First-principles data

Rb substituting for Ba in Ba2PdO2F2 (I4/mmm) (1 in 10) was studied in r²SCAN, where its energy of substitution equals 3.98 eV. Sb_Se (site 4 of 4) in HfZrS₂Se₂ (P3m1) (site fraction 1/16) was studied in r2SCAN+D3(BJ)-ATM (remark: doubtful: the moment doesn't fit the electron count, so bands are partly filled on this k-mesh), where its total spin moment per cell equals 0.556 μB and its max. atomic spin moment m_s equals 0.199 μB. Within r2SCAN+rVV10, the (0 1 0) Sc₂Fe₂CSn₂ surface (C2/m) (5.1-Å-thick slab) is found to have a magnetic moment of 0.56 μ_B/atom. A (100)-cut slab of Zr₂AlSi₂ (zirconium aluminum silicide) (~8 Å thick, indexed on the ordered crystal's axes, outermost Al replaced by Sn) was studied in HSE, where its WF equals 4.29 eV. Within r²SCAN, Co₅Ni₇B₄ (cobalt nickel boride) (P1) is found to have a magnetic moment of 0.60 μ_B/atom. Within GGA-PBEsol, As substituting for Se in Ag2CdSiS3Se (Cm) (1 in 4) (remark: doubtful) is found to have a total spin moment per cell of 0.500 μB and a max. atomic spin moment m_s of 0.107 μB. Within GGA-PBEsol, TaMo5Pt10 (Immm) is found to have a ΔH_f of -0.27 eV/atom. Within r²SCAN, Cd_Al (9-fold site) in PdAl₅ intermetallic (I4/mcm) (site fraction 1/40) is found to have an energy of substitution of 0.46 eV.